Relaxed structures from a DFT study of these cases:
- the reaction Ge(hfac)3* + Hhfac(g) → Ge(hfac)4* + H* (on O) at a top Ge atom (originally bonded to 5 O) on bare rutile GeO2(110)
- the reaction Ge(hfac)4* + 4 H* (on O) → Ge vacancy holding 4 H + Ge(hfac)4(g) at a top Ge atom (originally bonded to 5 O) on bare rutile GeO2(110)
- the reaction Ge* + 4 Hhfac(g) → Ge vacancy holding 4 H + Ge(hfac)4(g) at a top Ge atom (originally bonded to 5 O) on bare rutile GeO2(110)
- the etch reaction GeO2(s) + 4 Hhfac(g) → Ge(hfac)4(g) + 2 H2O(g) of bulk GeO2 (P42/mnm)
- a top Ge atom (originally bonded to 5 O) carrying 3 hfac (the surface has 3 H on its O atoms) on bare rutile GeO2(110)
- a top Ge atom (originally bonded to 5 O) carrying 4 hfac (the surface has 4 H on its O atoms) on bare rutile GeO2(110)

They can include metastable forms and reference structures, such as a clean host or a free molecule. Learned potentials proposed many of the starting structures, and made any amorphous part.

A slab (C20F24Ge64H8O136), relaxed in r2SCAN+rVV10 with the first 96 atoms held:
252
Lattice="13.0533 0 0 -5.9274 10.9367 0 0 0 32.5" pbc="T T F"
O 6.525 0 6
O 9.047 1.367 6
O 11.57 2.734 6
O 1.039 4.101 6
O 3.561 5.469 6
O 6.084 6.836 6
O 8.606 8.203 6
O -1.925 9.57 6
Ge 7.786 0.684 7.067
Ge 10.309 2.051 7.067
Ge -0.222 3.418 7.067
Ge 2.3 4.785 7.067
Ge 4.822 6.152 7.067
Ge 7.345 7.519 7.067
Ge -3.186 8.886 7.067
Ge -0.664 10.253 7.067
O 11.24 0.332 7.162
O 4.332 1.034 7.163
O 0.709 1.699 7.162
O 6.855 2.402 7.163
O 3.231 3.066 7.162
O 9.377 3.769 7.163
O 5.753 4.434 7.162
O -1.154 5.136 7.163
O 8.276 5.801 7.162
O 1.369 6.503 7.163
O -2.255 7.168 7.162
O 3.891 7.87 7.163
O 0.267 8.535 7.162
O 6.414 9.237 7.163
O 2.79 9.902 7.162
O -4.117 10.604 7.163
Ge 13.052 0 7.459
Ge 2.521 1.367 7.459
Ge 5.043 2.734 7.459
Ge 7.566 4.101 7.459
Ge 10.088 5.468 7.459
Ge -0.443 6.835 7.459
Ge 2.079 8.203 7.459
Ge 4.602 9.57 7.459
O 6.525 0 8.44
O 9.047 1.367 8.44
O 11.569 2.734 8.44
O 1.038 4.101 8.44
O 3.561 5.468 8.44
O 6.083 6.835 8.44
O 8.606 8.202 8.44
O -1.925 9.569 8.44
O 13.051 0 9.256
O 2.52 1.367 9.256
O 5.043 2.734 9.256
O 7.565 4.101 9.256
O 10.087 5.468 9.256
O -0.444 6.836 9.256
O 2.079 8.203 9.256
O 4.601 9.57 9.256
Ge 6.524 0 10.282
Ge 9.046 1.367 10.282
Ge 11.569 2.734 10.282
Ge 1.038 4.101 10.282
Ge 3.56 5.468 10.282
Ge 6.083 6.835 10.282
Ge 8.605 8.202 10.282
Ge -1.926 9.569 10.282
O 4.682 0.388 10.39
O 10.889 0.978 10.391
O 7.204 1.756 10.39
O 0.358 2.345 10.391
O 9.727 3.123 10.39
O 2.88 3.713 10.391
O -0.804 4.49 10.39
O 5.403 5.08 10.391
O 1.718 5.857 10.39
O 7.925 6.447 10.391
O 4.241 7.224 10.39
O -2.606 7.814 10.391
O 6.763 8.591 10.39
O -0.083 9.181 10.391
O -3.768 9.958 10.39
O 2.439 10.548 10.391
Ge 1.259 0.683 10.512
Ge 3.781 2.051 10.512
Ge 6.304 3.418 10.512
Ge 8.826 4.785 10.512
Ge -1.705 6.152 10.512
Ge 0.818 7.519 10.512
Ge 3.34 8.886 10.512
Ge 5.862 10.253 10.512
O 13.051 0 11.677
O 2.52 1.367 11.677
O 5.043 2.734 11.677
O 7.565 4.101 11.677
O 10.087 5.468 11.677
O -0.444 6.835 11.677
O 2.079 8.202 11.677
O 4.601 9.569 11.677
O 6.079 6.833 12.198
O 6.518 0.003 12.257
O 9.041 1.374 12.253
O -1.481 2.741 12.258
O 1.055 4.108 12.258
O 3.588 5.484 12.276
O 8.578 8.189 12.262
O -1.937 9.569 12.251
Ge 7.782 0.685 13.419
Ge 10.308 2.058 13.419
Ge -0.208 3.426 13.422
Ge 2.331 4.801 13.429
Ge -3.212 8.869 13.409
Ge -0.675 10.246 13.418
O 11.195 0.398 13.549
O 4.36 0.978 13.538
O 0.676 1.757 13.523
O 3.209 3.109 13.547
O -1.113 5.081 13.535
O 8.269 5.832 13.539
Ge 4.874 6.188 13.488
O 1.4 6.457 13.548
O -2.273 7.218 13.537
Ge 7.291 7.487 13.465
O 0.229 8.591 13.532
O 2.754 9.972 13.546
O -4.099 10.551 13.529
Ge 13.045 0.005 13.615
Ge 2.513 1.361 13.613
O 6.885 2.344 13.57
Ge 5.04 2.729 13.611
O 9.405 3.706 13.554
Ge 7.564 4.115 13.633
O 5.733 4.453 13.565
Ge -2.958 5.468 13.622
Ge -0.439 6.833 13.648
O 3.898 7.849 13.565
Ge 2.072 8.21 13.619
O 6.425 9.216 13.556
Ge 4.598 9.573 13.64
O 6.093 6.841 14.641
O 6.518 0.002 14.683
O 9.039 1.371 14.675
O -1.483 2.739 14.684
O 1.056 4.097 14.677
O 3.582 5.454 14.691
O -4.438 8.192 14.667
O -1.937 9.571 14.665
O -0.014 0.047 15.469
O 2.489 1.334 15.461
O 5.012 2.684 15.506
O 7.575 4.126 15.524
O -2.908 5.462 15.469
O -0.424 6.829 15.508
O 2.015 8.242 15.475
O 4.56 9.622 15.539
H 6.255 7.831 16.421
Ge 6.514 0.012 16.48
Ge 9.018 1.4 16.461
Ge -1.49 2.749 16.483
Ge 1.079 4.091 16.479
Ge 3.68 5.557 16.497
Ge 8.602 8.111 16.464
Ge -1.939 9.552 16.46
O 4.688 0.345 16.742
Ge 6.23 3.505 16.684
O 6.8 8.611 16.69
Ge 5.892 10.278 16.749
O 10.837 1.038 16.781
O 7.191 1.775 16.764
Ge 3.68 2.005 16.754
O 0.32 2.381 16.769
O 9.724 3.09 16.765
O 2.848 3.718 16.802
O -0.74 4.431 16.767
Ge 8.881 4.941 16.767
O 1.781 5.786 16.778
O 4.199 7.207 16.798
O -2.577 7.857 16.766
Ge 3.314 8.759 16.753
O -0.129 9.251 16.784
O -3.761 9.853 16.771
O 2.393 10.647 16.801
Ge 1.227 0.647 16.865
Ge -1.655 6.153 16.892
O 8.029 6.526 16.898
Ge 0.814 7.496 16.851
O 5.262 4.969 16.999
O 2.511 1.303 17.915
O -2.879 5.382 17.943
O 2.028 8.276 17.932
O 4.563 9.61 17.946
O 7.077 10.915 17.929
O 5.044 2.575 17.967
O 7.563 4.13 17.951
O -0.4 6.822 17.976
H 7.171 4.85 18.471
H 4.714 3.206 18.628
H 4.808 9.023 18.688
F 6.597 0.343 19.353
F 11.04 2.615 19.388
F 0.936 3.85 19.352
F 7.271 8.051 19.369
O 4.231 7.633 19.852
O 4.12 4.736 20.091
H 1.2 6.349 20.1
C 2.282 6.273 20.102
C 3.044 7.513 20.088
C 2.83 5.047 20.162
F 2.805 9.879 20.212
F 2.546 2.701 20.251
O 6.271 3.467 20.34
C 1.891 3.848 20.306
C 6.256 1.06 20.449
F 4.94 1.215 20.434
C 7.014 2.397 20.485
C 8.365 2.368 20.545
C 10.715 3.308 20.505
F -1.645 4.429 20.532
F 0.978 8.713 20.457
H 8.854 1.401 20.553
C 9.186 3.563 20.592
O 8.797 4.701 20.746
O 6.29 6.099 20.729
C 7.464 8.147 20.673
C 2.291 8.734 20.662
F -4.307 8.436 20.909
F 6.711 9.146 21.157
Ge 5.359 4.597 21.413
C 7.059 6.849 21.392
F 6.576 0.321 21.525
F 1.249 3.895 21.498
F 11.092 2.546 21.555
F 2.487 8.712 22.007
O 4.474 3.147 22.293
O 4.404 5.867 22.554
C 7.55 6.62 22.676
O 6.605 4.442 22.863
F 2.624 1.231 23.005
H 8.209 7.343 23.129
C 7.34 5.404 23.282
C 3.863 3.185 23.404
C 3.848 5.579 23.659
C 3.449 1.789 23.887
F 4.533 1.02 24.008
C 3.563 4.313 24.15
F 2.131 7.071 24.247
F 4.154 7.86 24.205
F 8.699 3.923 24.502
C 3.416 6.796 24.491
C 8.019 5.064 24.609
F 8.853 6.024 25.01
F 2.834 1.843 25.075
H 3.066 4.21 25.101
F 7.077 4.906 25.556
F 3.541 6.531 25.801

A slab (C20F24Ge64H8O136), relaxed in r2SCAN+rVV10 with the first 96 atoms held:
252
Lattice="13.0533 0 0 -5.9274 10.9367 0 0 0 32.5" pbc="T T F"
O 6.525 0 6
O 9.047 1.367 6
O 11.57 2.734 6
O 1.039 4.101 6
O 3.561 5.469 6
O 6.084 6.836 6
O 8.606 8.203 6
O -1.925 9.57 6
Ge 7.786 0.684 7.067
Ge 10.309 2.051 7.067
Ge -0.222 3.418 7.067
Ge 2.3 4.785 7.067
Ge 4.822 6.152 7.067
Ge 7.345 7.519 7.067
Ge -3.186 8.886 7.067
Ge -0.664 10.253 7.067
O 11.24 0.332 7.162
O 4.332 1.034 7.163
O 0.709 1.699 7.162
O 6.855 2.402 7.163
O 3.231 3.066 7.162
O 9.377 3.769 7.163
O 5.753 4.434 7.162
O -1.154 5.136 7.163
O 8.276 5.801 7.162
O 1.369 6.503 7.163
O -2.255 7.168 7.162
O 3.891 7.87 7.163
O 0.267 8.535 7.162
O 6.414 9.237 7.163
O 2.79 9.902 7.162
O -4.117 10.604 7.163
Ge 13.052 0 7.459
Ge 2.521 1.367 7.459
Ge 5.043 2.734 7.459
Ge 7.566 4.101 7.459
Ge 10.088 5.468 7.459
Ge -0.443 6.835 7.459
Ge 2.079 8.203 7.459
Ge 4.602 9.57 7.459
O 6.525 0 8.44
O 9.047 1.367 8.44
O 11.569 2.734 8.44
O 1.038 4.101 8.44
O 3.561 5.468 8.44
O 6.083 6.835 8.44
O 8.606 8.202 8.44
O -1.925 9.569 8.44
O 13.051 0 9.256
O 2.52 1.367 9.256
O 5.043 2.734 9.256
O 7.565 4.101 9.256
O 10.087 5.468 9.256
O -0.444 6.836 9.256
O 2.079 8.203 9.256
O 4.601 9.57 9.256
Ge 6.524 0 10.282
Ge 9.046 1.367 10.282
Ge 11.569 2.734 10.282
Ge 1.038 4.101 10.282
Ge 3.56 5.468 10.282
Ge 6.083 6.835 10.282
Ge 8.605 8.202 10.282
Ge -1.926 9.569 10.282
O 4.682 0.388 10.39
O 10.889 0.978 10.391
O 7.204 1.756 10.39
O 0.358 2.345 10.391
O 9.727 3.123 10.39
O 2.88 3.713 10.391
O -0.804 4.49 10.39
O 5.403 5.08 10.391
O 1.718 5.857 10.39
O 7.925 6.447 10.391
O 4.241 7.224 10.39
O -2.606 7.814 10.391
O 6.763 8.591 10.39
O -0.083 9.181 10.391
O -3.768 9.958 10.39
O 2.439 10.548 10.391
Ge 1.259 0.683 10.512
Ge 3.781 2.051 10.512
Ge 6.304 3.418 10.512
Ge 8.826 4.785 10.512
Ge -1.705 6.152 10.512
Ge 0.818 7.519 10.512
Ge 3.34 8.886 10.512
Ge 5.862 10.253 10.512
O 13.051 0 11.677
O 2.52 1.367 11.677
O 5.043 2.734 11.677
O 7.565 4.101 11.677
O 10.087 5.468 11.677
O -0.444 6.835 11.677
O 2.079 8.202 11.677
O 4.601 9.569 11.677
O 9.042 1.374 12.249
O 6.081 6.831 12.2
O -1.938 9.568 12.249
O 6.516 0.003 12.253
O -1.48 2.74 12.256
O 1.057 4.106 12.256
O 3.591 5.481 12.279
O 8.578 8.188 12.265
Ge 7.782 0.683 13.413
Ge 10.309 2.058 13.415
Ge -0.208 3.427 13.419
Ge 2.333 4.802 13.429
Ge -3.213 8.867 13.411
Ge -0.676 10.243 13.416
O 11.196 0.398 13.548
O 4.358 0.977 13.543
O 0.678 1.758 13.525
O -1.115 5.08 13.536
O 8.268 5.831 13.544
Ge 4.876 6.189 13.489
O 1.401 6.454 13.541
O -2.276 7.216 13.54
Ge 7.29 7.487 13.469
O 0.23 8.589 13.531
O 2.756 9.97 13.544
O -4.098 10.551 13.529
Ge 13.046 0.005 13.608
Ge 2.513 1.36 13.615
O 6.887 2.345 13.57
Ge 5.042 2.729 13.614
O 3.209 3.109 13.554
O 9.405 3.706 13.557
Ge 7.564 4.115 13.639
O 5.734 4.454 13.568
Ge -2.959 5.468 13.628
O 3.9 7.847 13.556
Ge 2.073 8.207 13.618
O 6.426 9.216 13.552
Ge 4.598 9.57 13.635
Ge -0.438 6.832 13.651
O 6.091 6.845 14.647
O 6.52 -0.001 14.673
O 9.042 1.373 14.665
O -1.479 2.738 14.682
O 1.058 4.098 14.672
O 3.584 5.463 14.698
O 8.607 8.196 14.674
O -1.942 9.566 14.66
O -0.007 0.043 15.463
O 2.484 1.329 15.474
O 5.019 2.688 15.506
O 7.57 4.129 15.538
O -2.917 5.461 15.478
O -0.421 6.822 15.506
O 2.026 8.22 15.468
O 4.569 9.604 15.531
Ge 9.021 1.4 16.447
Ge 6.518 0.001 16.47
Ge -1.488 2.757 16.48
Ge 1.087 4.087 16.47
Ge 3.683 5.557 16.503
H 6.256 7.837 16.452
Ge 8.599 8.109 16.47
Ge -1.94 9.548 16.455
O 4.685 0.337 16.711
Ge 6.235 3.499 16.704
O 6.796 8.612 16.744
Ge 5.891 10.292 16.72
O 10.841 1.041 16.763
O 7.2 1.758 16.752
Ge 3.69 1.998 16.751
O 0.328 2.382 16.777
O 9.728 3.086 16.77
O 2.853 3.704 16.785
O -0.734 4.432 16.757
Ge 8.864 4.94 16.793
O 1.786 5.774 16.794
O -2.586 7.857 16.761
Ge 3.297 8.751 16.756
O -0.13 9.244 16.76
O -3.765 9.857 16.769
O 2.406 10.636 16.768
Ge 1.233 0.648 16.87
Ge -1.663 6.148 16.882
O 8.021 6.528 16.912
O 4.208 7.205 16.851
Ge 0.812 7.492 16.872
O 5.247 4.951 17.037
O 2.525 1.299 17.939
O -2.879 5.373 17.949
O 2.024 8.271 17.936
O 4.551 9.653 17.928
O 7.064 10.929 17.922
O 5.07 2.526 17.95
O 7.565 4.089 17.968
O -0.421 6.824 17.971
H 7.182 4.736 18.597
H 4.756 3.106 18.667
H 4.876 9.117 18.661
F 6.477 0.028 19.02
F -1.497 2.815 19.212
F -1.977 9.936 19.279
F 1.808 3.546 19.61
F 2.508 10.372 19.76
H 9.735 1.223 19.875
F 1.495 5.671 19.879
O 6.477 5.823 19.877
F -4.069 10.047 19.863
C 7.363 0.161 20.036
C 9.027 1.99 20.158
C 7.717 1.639 20.254
C 11.104 3.399 20.35
O 4.398 3.718 20.28
C 2.152 4.617 20.337
C 3.67 4.829 20.313
C 4.13 6.093 20.273
C 5.535 6.461 20.281
H 3.398 6.892 20.282
C -2.82 10.181 20.28
F -1.5 4.63 20.41
O 6.739 2.488 20.453
C 9.559 3.294 20.496
F 4.943 8.783 20.471
O 4.506 1.107 20.703
F 7.032 8.273 20.747
C 3.354 0.624 20.918
O 8.967 4.224 21.002
C 5.803 7.84 20.951
F 0.852 10.561 21.118
F -2.591 9.266 21.241
F -1.398 2.694 21.371
Ge 5.253 2.651 21.516
F 1.72 4.391 21.603
C 2.399 1.123 21.797
H 1.439 0.636 21.869
F 5.567 7.762 22.269
O 6.057 4.154 22.382
F 7.807 6.277 22.412
C 2.72 2.137 22.679
O 3.8 2.819 22.733
O 5.986 1.474 22.844
C 7.163 4.065 23.01
F 2.782 10.926 23.278
C 7.101 1.694 23.42
C 7.773 5.417 23.412
F 0.491 2.203 23.491
C 7.757 2.905 23.497
C 1.757 2.441 23.835
F 9.007 5.266 23.896
H 8.704 2.972 24.008
C 7.739 0.461 24.077
F 1.865 3.694 24.254
F 0.919 10.438 24.276
F 7.002 5.931 24.391
F 2.071 1.627 24.862
F 8.296 0.784 25.251

A slab (C20F24Ge64H8O136), relaxed in r2SCAN+rVV10 with the first 96 atoms held:
252
Lattice="13.0533 0 0 -5.9274 10.9367 0 0 0 32.5" pbc="T T F"
O 6.525 0 6
O 9.047 1.367 6
O 11.57 2.734 6
O 1.039 4.101 6
O 3.561 5.469 6
O 6.084 6.836 6
O 8.606 8.203 6
O -1.925 9.57 6
Ge 7.786 0.684 7.067
Ge 10.309 2.051 7.067
Ge -0.222 3.418 7.067
Ge 2.3 4.785 7.067
Ge 4.822 6.152 7.067
Ge 7.345 7.519 7.067
Ge -3.186 8.886 7.067
Ge -0.664 10.253 7.067
O 11.24 0.332 7.162
O 4.332 1.034 7.163
O 0.709 1.699 7.162
O 6.855 2.402 7.163
O 3.231 3.066 7.162
O 9.377 3.769 7.163
O 5.753 4.434 7.162
O -1.154 5.136 7.163
O 8.276 5.801 7.162
O 1.369 6.503 7.163
O -2.255 7.168 7.162
O 3.891 7.87 7.163
O 0.267 8.535 7.162
O 6.414 9.237 7.163
O 2.79 9.902 7.162
O -4.117 10.604 7.163
Ge 13.052 0 7.459
Ge 2.521 1.367 7.459
Ge 5.043 2.734 7.459
Ge 7.566 4.101 7.459
Ge 10.088 5.468 7.459
Ge -0.443 6.835 7.459
Ge 2.079 8.203 7.459
Ge 4.602 9.57 7.459
O 6.525 0 8.44
O 9.047 1.367 8.44
O 11.569 2.734 8.44
O 1.038 4.101 8.44
O 3.561 5.468 8.44
O 6.083 6.835 8.44
O 8.606 8.202 8.44
O -1.925 9.569 8.44
O 13.051 0 9.256
O 2.52 1.367 9.256
O 5.043 2.734 9.256
O 7.565 4.101 9.256
O 10.087 5.468 9.256
O -0.444 6.836 9.256
O 2.079 8.203 9.256
O 4.601 9.57 9.256
Ge 6.524 0 10.282
Ge 9.046 1.367 10.282
Ge 11.569 2.734 10.282
Ge 1.038 4.101 10.282
Ge 3.56 5.468 10.282
Ge 6.083 6.835 10.282
Ge 8.605 8.202 10.282
Ge -1.926 9.569 10.282
O 4.682 0.388 10.39
O 10.889 0.978 10.391
O 7.204 1.756 10.39
O 0.358 2.345 10.391
O 9.727 3.123 10.39
O 2.88 3.713 10.391
O -0.804 4.49 10.39
O 5.403 5.08 10.391
O 1.718 5.857 10.39
O 7.925 6.447 10.391
O 4.241 7.224 10.39
O -2.606 7.814 10.391
O 6.763 8.591 10.39
O -0.083 9.181 10.391
O -3.768 9.958 10.39
O 2.439 10.548 10.391
Ge 1.259 0.683 10.512
Ge 3.781 2.051 10.512
Ge 6.304 3.418 10.512
Ge 8.826 4.785 10.512
Ge -1.705 6.152 10.512
Ge 0.818 7.519 10.512
Ge 3.34 8.886 10.512
Ge 5.862 10.253 10.512
O 13.051 0 11.677
O 2.52 1.367 11.677
O 5.043 2.734 11.677
O 7.565 4.101 11.677
O 10.087 5.468 11.677
O -0.444 6.835 11.677
O 2.079 8.202 11.677
O 4.601 9.569 11.677
O 6.081 6.831 12.201
O -1.936 9.566 12.248
O 6.525 0.003 12.258
O 9.043 1.371 12.263
O 11.567 2.735 12.257
O 1.057 4.106 12.252
O 3.591 5.481 12.277
O 8.58 8.186 12.264
Ge 7.789 0.687 13.436
Ge 10.301 2.054 13.437
Ge -0.21 3.424 13.409
Ge 2.332 4.799 13.427
Ge -3.211 8.868 13.411
Ge -0.672 10.245 13.409
O 4.361 0.977 13.532
O 0.68 1.756 13.52
O -1.115 5.081 13.531
O 8.267 5.831 13.542
Ge 4.876 6.188 13.488
O 1.401 6.453 13.539
O -2.273 7.218 13.54
Ge 7.293 7.486 13.466
O 0.231 8.588 13.534
O -4.097 10.547 13.521
Ge 13.048 0.004 13.606
O 11.195 0.394 13.556
Ge 2.515 1.357 13.611
O 6.886 2.345 13.568
Ge 5.042 2.727 13.61
O 3.209 3.109 13.552
O 9.405 3.707 13.557
Ge 7.565 4.112 13.639
O 5.733 4.455 13.568
Ge -2.958 5.468 13.621
O 3.9 7.846 13.557
Ge 2.073 8.205 13.616
O 6.426 9.214 13.551
Ge 4.598 9.57 13.634
O 2.755 9.967 13.555
Ge -0.437 6.83 13.651
O 6.092 6.848 14.647
O 9.035 1.374 14.708
O -1.472 2.74 14.672
O 1.051 4.104 14.667
O 3.581 5.468 14.694
O 8.612 8.192 14.674
O -1.937 9.573 14.663
O 0.586 10.933 14.676
O 0 0.04 15.458
O 2.495 1.313 15.459
O 5.02 2.675 15.499
O 7.574 4.12 15.529
O -2.913 5.469 15.468
O -0.413 6.818 15.511
O 2.023 8.21 15.473
O 4.568 9.593 15.535
H 6.267 7.842 16.356
Ge 9.021 1.405 16.534
Ge -1.482 2.749 16.464
Ge 1.083 4.089 16.466
Ge 3.687 5.539 16.496
Ge 8.603 8.104 16.47
Ge -1.938 9.548 16.457
Ge 0.593 10.933 16.464
O 10.856 1.028 16.737
Ge 3.681 1.999 16.747
O 9.754 3.098 16.743
Ge 6.232 3.486 16.693
O 2.855 3.709 16.731
O 6.793 8.604 16.708
Ge 3.296 8.744 16.746
Ge 5.894 10.291 16.713
O 4.69 0.332 16.754
O 7.179 1.745 16.767
O 0.326 2.38 16.77
O -0.734 4.43 16.764
Ge 8.885 4.932 16.773
O 1.786 5.772 16.823
O -2.576 7.855 16.756
O -0.126 9.242 16.777
O -3.76 9.848 16.782
O 2.402 10.619 16.776
Ge 1.233 0.641 16.868
Ge -1.654 6.151 16.882
O 8.027 6.523 16.926
O 4.194 7.191 16.856
Ge 0.818 7.489 16.878
O 5.271 4.961 17.014
O 2.505 1.319 17.917
O 7.6 4.061 17.934
O -2.875 5.39 17.94
O 2.029 8.28 17.947
O 7.071 10.908 17.916
O 5.031 2.57 17.955
O -0.415 6.826 17.981
O 4.573 9.583 17.964
H 4.99 8.872 18.471
H 4.643 3.191 18.604
H 7.222 4.691 18.566
O 9.283 1.35 18.933
O 3.355 4.045 19.608
C 8.884 0.459 19.657
F 6.345 8.029 19.661
C 7.516 0.005 19.834
H 1.402 9.875 19.884
F 0.845 4.804 19.972
C 6.533 0.879 20.145
O 6.671 2.192 20.137
F -1.874 3.641 20.076
O 6.093 4.711 20.116
C 3.197 5.155 20.074
F -0.951 10.033 20.075
F 4.171 1.1 20.207
F 11.153 0.102 20.347
C 5.54 5.894 20.331
C 4.218 6.161 20.297
F 7.774 6.664 20.532
F 1.494 6.813 20.471
H 3.892 7.178 20.468
C 5.175 0.322 20.575
C 1.778 5.519 20.58
C 6.509 7.059 20.578
C 3.976 10.753 20.638
F 3.825 9.42 20.715
F -2.415 5.636 20.764
O 8.499 3.944 20.929
C -2.245 4.375 21.12
Ge 6.693 3.504 21.357
C 9.5 3.798 21.694
F 6.281 7.624 21.784
F 5.143 0.218 21.928
F 9.64 0.304 21.883
F 1.748 5.209 21.909
O 4.927 3.124 21.973
F -1.269 4.32 22.044
F 2.425 2.414 22.3
O 6.838 4.94 22.687
O 7.27 2.354 22.785
C 9.515 3.14 22.922
C 4.384 3.509 23.052
C 8.412 2.434 23.353
C 3.091 2.748 23.389
H 10.432 3.094 23.486
C 6.059 5.125 23.671
C 4.866 4.47 23.929
F 3.434 1.631 24.051
F 2.3 3.473 24.189
F 7.706 6.695 24.339
F 7.944 0.425 24.495
C 8.461 1.637 24.659
C 6.518 6.208 24.662
F 5.628 7.207 24.692
H 4.297 4.723 24.811
F 9.704 1.518 25.129
F 7.725 2.291 25.578
F 6.59 5.682 25.896
